Computed values

a single Mg adatom at an A step (with a square microfacet) of Cu(111)
functional: transition-state theory on RPBE with r²SCAN+rVV10's prefactor
remark: the same calculation in r2SCAN+rVV10 missed its lab check on barriers; the prefactor is assumed, and may be tenfold off
push-out rate per path for descending the step at 25 °C: 140000 s⁻¹
push-out rate per path for descending the step at 100 °C: 3.8e+06 s⁻¹
push-out rate per path for descending the step at 250 °C: 1.6e+08 s⁻¹
push-out rate per path for descending the step at 400 °C: 1.3e+09 s⁻¹

reaction H₂O₂* → 2 OH* on Mo(110) precovered with 2.3 (EtCp) per nm², surface cell area 1.75 nm²
functional: optB88-vdW//rev-vdW-DF2
remark: the same calculation in rev-vdW-DF2 missed its lab check on clean surfaces' barriers; any barrier to entering the layer is left out; no saddle, as the path falls straight to the products
top of the proposed energy profile, with the gas-phase reactant as the zero of energy: -0.57 eV

bare monoclinic HfO2(001), surface Hf atom (bonded to 5 O, and to Cl of the adsorbate; 0.6 Å below the adsorbate-free surface's top heavy atom) beside intact adsorbed HfCl4, coverage 0.95 per nm²
functional: HSE06 ΔSCF on r²SCAN+rVV10 geometries
remark: its lab check passed, but had no case like this; the surface is metastable, as it has a lower form; partly dissociated, with a bond stretched by over 18%; a bond of the surface opens; less sure for a transition metal in a compound
Hf 4f7/2 binding energy shift relative to the substrate peak: 0.23 eV

vitreous GeO₂, reaction Ge-O + NH3 → Ge-NH2 + H-O of one molecule with one Ge-O bond, at one 1.76 Å bond picked as typical, with the attacked Ge bonded to O at 1.74, O at 1.75, O at 1.76 and O at 1.77 Å, and the leaving O to 2 Ge at an angle of 126° to the bond, at the transition state
functional: r²SCAN+rVV10
remark: a learned potential made the glass; other bonds change too; the highest of 2 saddles; the attacked bond doesn't fully break; a higher saddle may lie on the way
atoms-in-molecules (AIM) charge on the Ge undergoing attack: 2.51 e
partial charge (Bader) on the leaving O: -1.26 e
Bader charge on the N atom of the molecule: -1.33 e
Bader charge on the transferred H atom: 0.65 e

amorphous In-Ga-Zn oxide (In:Ga:Zn = 1:4:1), O atom (neighbours Ga at 1.83 Å (which has 4 O), Ga at 1.87 Å (5 O), Ga at 2.01 Å (6 O)), defect-free, quenched sample 2, 1 eV broadening, energy scale calibrated to ZnO's measured peak
functional: r²SCAN with a full core hole
remark: such values missed their lab check; a learned potential made the glass
O K-edge absorption threshold (taken at a cross-section of 0.25 Mb): 533.00 eV
centroid energy of the O K-edge absorption spectrum between 528 and 548 eV: 539.06 eV
O K-edge XAS peak position (1st of 2 peaks): 535.6 eV
O K-edge XAS peak position (peak 2 of 2): 540.3 eV

tantalum hemicarbide (Ta₂C) [P3̄m1], Nb diffusion via vacancies, on the Ta sublattice, in a pair with one Ta vacancy
functional: optB86b-vdW on r²SCAN geometries
remark: not checked against measurements; activation energies built on it missed their lab check
activation energy for migration within the (001) plane: 3.03 eV
upper-bound activation energy for migration in three dimensions: 5.77 eV
peak energy of the highest impurity–vacancy exchange step, measured from the most strongly bound impurity–vacancy pair: 2.58 eV

Si(001) with an overlayer of SiO₂ (model 3), Si atom (bonded to 4 Si at 2.43 to 2.51 Å; 1.8 Å from the defect's centre; 3.4 Å into the Si from the interface) at a Si vacancy with added H (charge 0; spin moment 1 μB; 3.0 Å into the Si from the interface) in a stack
functional: HSE06 ΔSCF
remark: atoms' shifts narrowly missed their lab check; one small model of the interface; the mean of any spin-split line; atoms move off their sites; the frozen core made Si's shifts 12% too large in test molecules
XPS binding-energy shift of Si 2p from the same atom's defect-free value: 0.38 eV

MgZnO₂ (Pmc21) with 12.5% of the Zn sites occupied by Ge (2.6×10²¹ cm⁻³), ordered alloy, neutral dopants (periodic supercell), pristine r2SCAN lattice, site symmetry Cs, spin-orbit coupling excluded
functional: TASK on r²SCAN geometries
remark: not checked against measurements; the host is distorted throughout the cell; another form is close in energy, and other methods may prefer it
calculated average energy of the lowest dopant band in the gap above the VB edge: 0.24 eV
calculated lowest in-gap impurity band, lower edge relative to the valence band maximum: 0.11 eV
calculated top of the lowest impurity-derived gap band above Ev: 0.32 eV
occupation of the lowest dopant-induced band in the gap: 100 %
fraction on Ge of the lowest impurity band in the gap: 8 %
germanium-neighbour weight of the lowest impurity band in the gap: 23 %

ruthenium monosilicide (RuSi) [Pm3̄m], uniaxial tension along [111] superimposed on a constant hydrostatic pressure of 4 GPa, other stress components relaxed, stress and strain relative to the hydrostatic state
functional: r²SCAN
remark: not checked against measurements; approximate; only a few wavevectors were tested
soft-phonon-limited theoretical strength (true stress): 16.3 GPa
nominal tensile strain at the onset of instability: 8.4 %

gallium nitride (GaN), interstitial Rh, charge +1, spin 1, about C3v symmetry, nucleus: Rh with 6 N at 2.22 to 2.43 Å and 6 Ga at 2.29 to 2.61 Å, part of the defect and with the most spin
functional: DD-PBE0 on HSE06 geometries
remark: transition-metal guests' couplings missed their lab check; the orbital term is left out, and may be large
isotropic hyperfine constant a_iso of rhodium-103: 53.7 MHz
anisotropic ¹⁰³Rh hyperfine constant b (A∥ = a + 2b): 2.17 MHz

beta-silicon nitride, pair made of Hf substituting for Si and a Si-on-N antisite, charge 0, spin 1/2, on the N site with 3 Si at a mean 1.74 Å, about C1 symmetry, nucleus: Si with 1 N at 2.03 Å and 2 Si at 2.34 to 2.35 Å, part of the defect and with the most spin
functional: r²SCAN on HSE06 geometries
remark: the isotropic part lacks core polarization
isotropic ²⁹Si hyperfine parameter A_iso: -128 MHz
A_dip(²⁹Si) (A∥ = A_iso + 2A_dip): -57.5 MHz

bare amorphous Al2O3, W atom (in F5W; bonded to 5 F, and to 2 O of the surface) of reacted WF6 (split into F5W (on Al and O) and F (on Al)), coverage 0.90 per nm²
functional: PBEsol ΔSCF on r²SCAN+rVV10 geometries
remark: its lab check passed, but had no case like this; one small patch, and a learned potential made the glass; its calibration, in a metal, may not carry over; other products may be lower; less sure, as electrons probably drifted into a level that the hole pulls down; functionals disagree widely; less sure for a transition metal in a compound
W 4f7/2 BE (vs. E_vac of the adsorbate-free surface, one-point calibration to experiment): 42.54 eV

carbon (C) [Fd3̄m], carbon interstitial at the 90° Shockley partial, Burgers vector 1/6⟨112⟩, line along ⟨110⟩, glide plane (111), core structure: glide set, with the double-period reconstruction, one defect per 10.1 Å of line
functional: HSE06 on r²SCAN geometries
remark: not checked against measurements
bulk defect level (0/-1) above Ev: 4.22 eV

germanium (Ge), pair made of a Bi substitutional and interstitial F, most stable configuration of each charge state
functional: HSE
relaxation volume of the defect with charge 0: 24.1 Å^3
rate of change of formation energy with (001) in-plane biaxial tensile strain at charge 0: -142 meV/%
strain derivative of the defect formation energy for uniaxial stress along [110] (tensile strain positive), charge state 0, minimum over defect orientations: -74 meV/%
strain derivative of the defect formation energy for uniaxial stress along [110] (tensile strain positive), charge state 0, maximum over defect orientations: -65 meV/%

lone indium (In) atom on free-standing pristine monolayer 1H-WSe₂, lattice stretched 6% in both in-plane directions
functional: r²SCAN+rVV10
remark: not checked against measurements
through-plane migration barrier across the sheet from the landing site: 2.80 eV

α-cristobalite SiO2(101) with 4.9 single silanols per nm², band of the O-H stretch of weakly hydrogen-bonded OH bonded to Hf and Si (one mode per cell) at the reacting site after the step O-HfCl3* + tBuOH → O-HfCl2(OtBu)* + HCl (earlier: HfCl4 binds at O-H and loses Cl as HCl), 1.6 nm² cell
functional: GGA-PBEsol
remark: not checked against measurements; the product may have lower forms
IR band intensity per simulation cell (electric field along the surface normal): 0.5 km/mol